Calculated properties

| Formula | Space group | System | Theory | Remark | Result |
|---|---|---|---|---|---|
| BaCu2P4 | Fddd | - | r²SCAN + spin-orbit coupling | The undoped crystal's own electrons and holes change the coefficient by 10 μV/K or more up to 10²¹ per cm³ at 300 K, up to 10²¹ at 600 K and up to 10²¹ at 900 K, and the second set's often at heavier doping and lower temperature too. Those values, of which some even have their sign reversed, hang on the overlap, and on giving electrons and holes the same relaxation time. r2SCAN can close a real gap. HSE06 gives these bands no gap | undoped Seebeck coefficient (a, 300 K) 2 μV/K; undoped Seebeck coefficient (a, 600 K) 8 μV/K; undoped Seebeck coefficient (a, 900 K) 8 μV/K; undoped Seebeck coefficient (b, 300 K) -2 μV/K; undoped Seebeck coefficient (b, 600 K) 4 μV/K; undoped Seebeck coefficient (b, 900 K) 12 μV/K |
| ZnNiGaO4 | C2/c, monoclinic | - | HSE06 | - | electronic permittivity 4.79; refractive index 2.19; birefringence 0.209; reflectance below the gap 0.139; electronic polarisability 9.42 Å³ per formula unit |
| Ca3Al3SbSi2O14 | P321, trigonal | 300 K | r2SCAN | - | lattice thermal conductivity (a) 1.7 W/(m K); lattice thermal conductivity (b) 1.7 W/(m K); lattice thermal conductivity (c) 2.3 W/(m K) |
| Ca4PtO6 | R-3c, rhombohedral | 300 K | r2SCAN | - | cubic forces at classical thermal displacements percent of harmonic 16; four phonon percent of heat carrying phonons scattering 9; tunnelling percent of conductivity 14 |
| La2SnS5 | Pbam, orthorhombic | - | r²SCAN + spin-orbit coupling | The undoped crystal's own electrons and holes change the coefficient by 10 μV/K or more up to 10¹⁸ per cm³ at 300 K, up to 10¹⁹ at 600 K and up to 10²⁰ at 900 K, and the second set's often at heavier doping and lower temperature too. Those values, of which some even have their sign reversed, hang on the gap, and on giving electrons and holes the same relaxation time. r2SCAN usually makes a gap too narrow. HSE06 gives these bands a gap of 0.60 eV | undoped carriers of each sign (300 K) 1.5e+17 per cm³; undoped carriers of each sign (600 K) 3.6e+18 per cm³; undoped carriers of each sign (900 K) 1.5e+19 per cm³ |
| Nb2Ru3Sn2 | R3m, rhombohedral | - | r2SCAN | signs depend on the cell's orientation | piezoelectric strain coefficient (d15) 4.6 pC/N; piezoelectric strain coefficient (d22) 7.6 pC/N; piezoelectric strain coefficient (d31) 2.1 pC/N; piezoelectric strain coefficient (d33) -3.8 pC/N |
| norrishite (KLiMn2Si4O12) | - | - | r²SCAN+U and HSE06 | - | static permittivity 7.4 |
| BaAu2SiSe3S | P1, triclinic | - | r²SCAN+rVV10 | - | isochoric specific heat at 298 K 0.224 J/(g K) |
| BeTe | F-43m | at 600 K | r2SCAN | - | cubic forces at classical thermal displacements percent of harmonic 24; four phonon percent of heat carrying phonons scattering 26; tunnelling percent of conductivity 0.00 |
| SrAu2F12 | P-4m2, tetragonal | - | r2SCAN | - | refractive indices for light polarised (across c) 1.570; refractive indices for light polarised (along c) 1.581 |
| Rb2(OH)Br | P21/m | holes | r²SCAN + spin-orbit coupling | The holes are so heavy that they may hop rather than move in bands, which the calculation assumes | Seebeck coefficient at 900 K (doping 1e+18 per cm³) 898 μV/K; Seebeck coefficient at 900 K (doping 1e+19 per cm³) 700 μV/K; Seebeck coefficient at 900 K (doping 1e+20 per cm³) 501 μV/K; Seebeck coefficient at 900 K (doping 1e+21 per cm³) 301 μV/K |
| MnO2 | Fd-3m | at 300 K | r²SCAN+U | - | frequency below which heat is carried (50%) 100 cm-1; frequency below which heat is carried (90%) 249 cm-1 |